Computed values

Crystal  Symmetry  Theory  Remark  Result
Nb2Cr4C3  P4/nmm, #129  r2SCAN  the magnetic order is undecided  largest atomic moment 2.85 μB; magnetisation 0.00 T; size of the spin polarisation at Fermi level 0.00 %
Sc2GaB2  Pmma, #51  r2SCAN  -  largest atomic moment 0.18 μB; magnetisation 0.00 T; size of the spin polarisation at Fermi level 0.00 %; lead of parallel spins over the best other order -5 meV per magnetic atom
BaCo2NbN3  Cm  r2SCAN  -  largest atomic moment 2.00 μB; magnetisation 0.18 T; size of the spin polarisation at Fermi level 57 %; lead of parallel spins over the best other order -13 meV per magnetic atom
FeMo3S8  Pm, #6  r2SCAN  the magnetic order is undecided  largest atomic moment 1.80 μB; magnetisation 0.00 T; size of the spin polarisation at Fermi level 0.00 %